Computed values

crystal; space group; system; theory; remark; result
rhombohedral Sc3Hf4Ir4Pt3Sb7; R3m, no. 160; -; Meep, on r2SCAN with the gap of HSE06; -; "extinction ratio of the wire grid at 365 nm 57.7 dB; transmission of the wire grid at 365 nm 57 %"
orthorhombic Na3Cu3SeS2; Cmcm, no. 63; -; r2SCAN+rVV10 with independent particles and HSE06's gap, at long wavelengths; -; "IPA birefringence Δn(0) in the static limit 0.871; long-wavelength refractive index (IPA) 2.36"
orthorhombic Fe2Ni; Cmcm, no. 63; start: PBEsol; G₀W₀@PBEsol; -; "excited-electron lifetime at 2 eV from one-shot GW on top of PBEsol 2.3 fs; PBEsol+G₀W₀ inelastic mean free path (IMFP) of 2 eV electrons 0.9 nm; hole lifetime at 2 eV (G0W0 on PBEsol) 2.9 fs; hole IMFP at 2 eV from PBEsol-based G0W0 0.5 nm; PBEsol+G₀W₀ inelastic mean free path (IMFP) of 5 eV electrons 1.2 nm; ratio of majority-spin to minority-spin electron inelastic mean free paths at 2 eV (G0W0 on PBEsol) 31.3"
rhombohedral Al2(CN2)3; R-3c, no. 167; -; Boltzmann equation in r2SCAN; -; "wave-like tunneling fraction of the lattice thermal conductivity at room temperature from the Boltzmann transport equation with r2SCAN 4.69 %; ratio of largest to smallest principal lattice thermal conductivity at room temperature from the phonon Boltzmann equation at the r²SCAN level 1.48; lowest principal lattice thermal conductivity at room temperature from the phonon Boltzmann equation with r2SCAN force constants 12.83 W/m·K; average phonon linewidth-to-frequency ratio at room temperature from the Boltzmann transport equation with r2SCAN 1.11 %; average lattice thermal conductivity at room temperature (r2SCAN) 14.89 W/m·K"
ZrCoAs; F-43m; -; r2SCAN; -; net magnetic moment μ 0.00 μB/atom
triclinic Fe23O25; P-1, no. 2; -; r2SCAN+U; -; formation energy from the elements -1.46 eV/atom
trigonal La2AlBr3; P-3m1, no. 164; -; r2SCAN; -; "density 4.50 g/cm^3; energy relative to competing phases 76 meV/atom; E_coh 4.23 eV/atom; density of states at the Fermi level 0.58 per eV per atom"
NdHO; F-43m; -; HSE06; 4f levels left out; calculated band-gap energy 4.63 eV